Calculated properties

| compound | space group | theory | result |
|---|---|---|---|
| NaCeCdCl6 | #163 | r2SCAN+U | ⟨V_Bader⟩(Na) 10.0 Å^3; ⟨V_Bader⟩(Ce) 20.2 Å^3; ⟨V_Bader⟩(Cd) 15.9 Å^3; ⟨V_Bader⟩(Cl) 34.1 Å^3 |
| Sr2Ir3ZnSi4 | #115 | r2SCAN | ⟨V_Bader⟩(Sr) 16.4 Å^3; ⟨V_Bader⟩(Ir) 25.3 Å^3; ⟨V_Bader⟩(Zn) 14.2 Å^3; ⟨V_Bader⟩(Si) 13.9 Å^3 |
| Sc4TiO4Se4 | C2/m | r2SCAN | ⟨V_Bader⟩(Sc) 9.6 Å^3; ⟨V_Bader⟩(Ti) 8.5 Å^3; ⟨V_Bader⟩(O) 11.5 Å^3; ⟨V_Bader⟩(Se) 30.5 Å^3 |
| Ba3Pd4Zn2In2 | P-3m1 | r2SCAN | ⟨V_Bader⟩(Ba) 28.0 Å^3; ⟨V_Bader⟩(Pd) 29.3 Å^3; ⟨V_Bader⟩(Zn) 22.0 Å^3; ⟨V_Bader⟩(In) 24.6 Å^3 |
| NbV2Pt9 | #123 | r2SCAN | ⟨V_Bader⟩(Nb) 11.4 Å^3; ⟨V_Bader⟩(V) 9.4 Å^3; ⟨V_Bader⟩(Pt) 16.9 Å^3 |
| Sc2TiNi2 | Immm | r2SCAN | ⟨V_Bader⟩(Sc) 12.0 Å^3; ⟨V_Bader⟩(Ti) 15.6 Å^3; ⟨V_Bader⟩(Ni) 22.1 Å^3 |
| Tl2MgSnCl6 | #14 | r2SCAN+rVV10 | ⟨V_Bader⟩(Tl) 31.0 Å^3; ⟨V_Bader⟩(Mg) 5.5 Å^3; ⟨V_Bader⟩(Sn) 21.3 Å^3; ⟨V_Bader⟩(Cl) 30.7 Å^3 |
| Fe3Ga2Si3 | #2 | r2SCAN | ⟨V_Bader⟩(Fe) 11.7 Å^3; ⟨V_Bader⟩(Ga) 12.4 Å^3; ⟨V_Bader⟩(Si) 12.5 Å^3 |
| C12H14CuF3O2 | #2 | r2SCAN+rVV10 | ⟨V_Bader⟩(Cu) 14.2 Å^3; ⟨V_Bader⟩(H) 6.7 Å^3; ⟨V_Bader⟩(C) 9.8 Å^3; ⟨V_Bader⟩(O) 15.3 Å^3; ⟨V_Bader⟩(F) 14.3 Å^3 |
| C12H9ClN2O2Ru | P-1 | r2SCAN+rVV10 | ⟨V_Bader⟩(N) 11.6 Å^3; ⟨V_Bader⟩(H) 6.5 Å^3; ⟨V_Bader⟩(Ru) 14.0 Å^3; ⟨V_Bader⟩(C) 10.1 Å^3; ⟨V_Bader⟩(O) 20.2 Å^3; ⟨V_Bader⟩(Cl) 34.2 Å^3 |
| TiW4Si10 | #139 | r2SCAN | ⟨V_Bader⟩(Ti) 9.6 Å^3; ⟨V_Bader⟩(W) 15.2 Å^3; ⟨V_Bader⟩(Si) 13.2 Å^3 |
| ZrIrP | #11 | r2SCAN | ⟨V_Bader⟩(Zr) 12.7 Å^3; ⟨V_Bader⟩(Ir) 18.3 Å^3; ⟨V_Bader⟩(P) 15.3 Å^3 |
| MgHfSb | #129 | r2SCAN | ⟨V_Bader⟩(Mg) 6.9 Å^3; ⟨V_Bader⟩(Hf) 20.6 Å^3; ⟨V_Bader⟩(Sb) 40.6 Å^3 |
| MgNiAs2O7 | #14 | r2SCAN+U | ⟨V_Bader⟩(Mg) 4.9 Å^3; ⟨V_Bader⟩(Ni) 10.2 Å^3; ⟨V_Bader⟩(As) 7.4 Å^3; ⟨V_Bader⟩(O) 14.7 Å^3 |
| La4PdZn | #124 | r2SCAN | ⟨V_Bader⟩(La) 31.3 Å^3; ⟨V_Bader⟩(Pd) 28.4 Å^3; ⟨V_Bader⟩(Zn) 28.2 Å^3 |
| (C6H6O2)(C10H2N4) | P-1 | r2SCAN+rVV10 | ⟨V_Bader⟩(C) 9.6 Å^3; ⟨V_Bader⟩(H) 5.0 Å^3; ⟨V_Bader⟩(O) 16.2 Å^3; ⟨V_Bader⟩(N) 23.3 Å^3 |
| Ti6ZnIn | P4/mmm | r2SCAN | ⟨V_Bader⟩(Ti) 14.7 Å^3; ⟨V_Bader⟩(Zn) 21.8 Å^3; ⟨V_Bader⟩(In) 26.8 Å^3 |
| Pt5AgP | #123 | r2SCAN | ⟨V_Bader⟩(Pt) 16.9 Å^3; ⟨V_Bader⟩(Ag) 13.7 Å^3; ⟨V_Bader⟩(P) 10.5 Å^3 |
| Rb3PaS4 | Cmmm | r2SCAN+rVV10 | ⟨V_Bader⟩(Rb) 28.9 Å^3; ⟨V_Bader⟩(Pa) 19.6 Å^3; ⟨V_Bader⟩(S) 35.4 Å^3 |
| CoSb2S2O4F12 | #2 | r2SCAN+U+rVV10 | ⟨V_Bader⟩(Co) 9.1 Å^3; ⟨V_Bader⟩(Sb) 8.2 Å^3; ⟨V_Bader⟩(S) 13.2 Å^3; ⟨V_Bader⟩(O) 17.1 Å^3; ⟨V_Bader⟩(F) 15.2 Å^3 |
| Sr6InCr(BO3)6 | #148 | r2SCAN+U | ⟨V_Bader⟩(Sr) 16.2 Å^3; ⟨V_Bader⟩(In) 11.5 Å^3; ⟨V_Bader⟩(Cr) 7.7 Å^3; ⟨V_Bader⟩(B) 1.5 Å^3; ⟨V_Bader⟩(O) 14.4 Å^3 |
| C11H8N2OPbS | #2 | r2SCAN+rVV10 | ⟨V_Bader⟩(N) 17.0 Å^3; ⟨V_Bader⟩(H) 6.5 Å^3; ⟨V_Bader⟩(Pb) 25.9 Å^3; ⟨V_Bader⟩(C) 9.9 Å^3; ⟨V_Bader⟩(O) 14.7 Å^3; ⟨V_Bader⟩(S) 31.5 Å^3 |
| magnesium iodide | #166 | r2SCAN+rVV10 | ⟨V_Bader⟩(Mg) 6.5 Å^3; ⟨V_Bader⟩(I) 48.1 Å^3 |
| CeAgTeS | #166 | r2SCAN+rVV10 | ⟨V_Bader⟩(Ag) 22.6 Å^3; ⟨V_Bader⟩(Ce) 21.2 Å^3; ⟨V_Bader⟩(Te) 35.9 Å^3; ⟨V_Bader⟩(S) 28.9 Å^3 |
| RbUF5 | #14 | r2SCAN+U | ⟨V_Bader⟩(Rb) 26.0 Å^3; ⟨V_Bader⟩(U) 15.4 Å^3; ⟨V_Bader⟩(F) 14.6 Å^3 |
| vanadium diselenide | #64 | r2SCAN+rVV10 | ⟨V_Bader⟩(V) 9.9 Å^3; ⟨V_Bader⟩(Se) 26.1 Å^3 |
| LaIrAuSn2 | #129 | r2SCAN | ⟨V_Bader⟩(La) 23.2 Å^3; ⟨V_Bader⟩(Ir) 26.4 Å^3; ⟨V_Bader⟩(Au) 25.2 Å^3; ⟨V_Bader⟩(Sn) 20.5 Å^3 |
| RhV2S6 | C2/m | r2SCAN+rVV10 | ⟨V_Bader⟩(Rh) 15.9 Å^3; ⟨V_Bader⟩(V) 8.2 Å^3; ⟨V_Bader⟩(S) 20.5 Å^3 |
| Cs2BaSn2Se4 | #12 | r2SCAN+rVV10 | ⟨V_Bader⟩(Cs) 38.3 Å^3; ⟨V_Bader⟩(Ba) 27.5 Å^3; ⟨V_Bader⟩(Sn) 26.2 Å^3; ⟨V_Bader⟩(Se) 41.0 Å^3 |
| HgIn2NpCl6 | #146 | r2SCAN+U | ⟨V_Bader⟩(Hg) 49.2 Å^3; ⟨V_Bader⟩(In) 31.8 Å^3; ⟨V_Bader⟩(Np) 18.3 Å^3; ⟨V_Bader⟩(Cl) 34.4 Å^3 |
| KCdSnBr5 | #15 | r2SCAN+rVV10 | ⟨V_Bader⟩(K) 23.6 Å^3; ⟨V_Bader⟩(Cd) 21.6 Å^3; ⟨V_Bader⟩(Sn) 23.8 Å^3; ⟨V_Bader⟩(Br) 42.3 Å^3 |
| TiW2Mn | #216 | r2SCAN | ⟨V_Bader⟩(Ti) 9.6 Å^3; ⟨V_Bader⟩(W) 18.6 Å^3; ⟨V_Bader⟩(Mn) 12.9 Å^3 |